{"compound": "AlN", "system": "(Zr_Al–Zn_Al) defect complex, charge -1, spin 1/2, about Cs symmetry, nucleus: Al with 4 N at 1.87 to 1.88 Å, 2.95 Å from the atom with the most spin, mean of 2 alike", "method": "hybrid DFT (HSE06)", "remark": "the isotropic part lacks core polarization", "²⁷Al principal hyperfine constant Aii (smallest in magnitude) [MHz]": 12.7, "principal ²⁷Al hyperfine coupling of second-largest magnitude [MHz]": 13.6, "largest-magnitude principal component of A(²⁷Al) [MHz]": 14.8}
{"compound": "α-cristobalite SiO2(101) with 2.4 trimethylsilyl-capped oxygen atoms and 2.4 OH groups per nm²", "system": "band of the Si-O stretch of OH bonded to Si (mixed with the motion of the slab's own bonds; 2 modes per cell) at the reacting site before the step O-H* + HfCl4 → O-HfCl3* + HCl, 1.6 nm² surface cell", "method": "DFT-PBEsol", "remark": "such values missed their lab check in r2SCAN+rVV10; one of several forms of this termination", "intensity-weighted mean harmonic frequency [cm^-1]": 939}
{"compound": "regular Si-O bond near the interface of SiO2 on the polar faces of 4H-SiC (model 3)", "system": "0.2 Å into the amorphous SiO2 from interface 1, the Si face, (0001), of 4H-SiC against SiO2, total charge 0, reaction: Si-O + NH3 → Si-NH2 + H-O", "method": "r2SCAN+rVV10", "remark": "one path at one site in one model; the bonds that change differ from those named; not checked against measurements", "initial-state energy relative to the isolated neutral site and gas-phase NH3 [eV]": -0.77, "apparent activation energy relative to the separated neutral site and gas-phase NH3 [eV]": 1.28, "EFS relative to neutral site + NH3(g) [eV]": 0.23}
{"compound": "Al solute atom at a CSL interface of Cu(111) and W(110)", "system": "most compressed Cu site substituted, 1.11 nm² of interface per solute atom, supercell of 10:8 surface unit cells, rotated 5.3°, strain on W -0.3% and -2.3%", "method": "DFT (r2SCAN)", "remark": "not checked against measurements; an idealized interface, with no sites tried inside the W", "ΔE_seg (bulk Cu substitutional reference, negative = exothermic segregation) [eV]": 0.00}
{"compound": "hydroxylated monoclinic HfO2(-111) with 2.3 terminal and 2.3 bridging OH/nm²", "system": "reaction O-H* + FeCp2 → O-Fe(C5H5)* + CpH (first ligand exchange), 1.31 nm² supercell", "method": "RPBE//r2SCAN+rVV10", "remark": "not checked against measurements; the path was followed in a higher electronic state", "E(adsorbed products) − E(separated reactants), before desorption [eV]": 2.28, "desorption energy E_des (gaseous product) [eV]": -0.32}
{"compound": "a shorted capacitor of wurtzite AlN (0001) between WSi2(110) electrodes", "system": "8 cation planes thick, tetragonal WSi2 strained to fit the film, abrupt single-domain model, polarized from bottom to top, with one N moved from the film's outermost layer into the electrode at the bottom interface, one per 75 Å², neutral cell, planes counted from the interface that the polarization points away from", "method": "r2SCAN+rVV10", "remark": "not checked against measurements; an electrode reconstructed", "N(EF) in cation plane 7 [per eV per cation]": 0.0046, "N(EF) in cation plane 8 [per eV per cation]": 0.013}
{"compound": "the product complex of the gas-phase ligand exchange Ni(acac)2 + Al(CH3)2Cl → Ni(acac)Cl + Al(acac)(CH3)2", "system": "triplet; acac: acetylacetonate", "method": "ωB97M-V//ωB97X-D3(BJ)", "remark": "not checked against measurements; a ground state's spin is unsure", "ΔH_298 with respect to the isolated reactants [kJ mol⁻¹]": -152.4}
{"compound": "atomic Ni adsorbed on Ni-terminated δ-Ni2Si(100) (axes b < a < c) precovered with 1.9 PF3 per nm²", "system": "1.05 nm² cell", "method": "rev-vdW-DF2", "remark": "this method missed its lab check on clean surfaces", "formation energy with respect to Ni(s) [eV]": 0.08, "change in adsorption energy relative to the clean surface (positive = weaker binding) [eV]": 0.02}